Calculated properties

NaCuO2 [C2/m], temperature: 300
functional: r2SCAN+U
c-axis lattice thermal conductivity at 300 K from the Boltzmann transport equation with r2SCAN+U: 7.44 W/m-K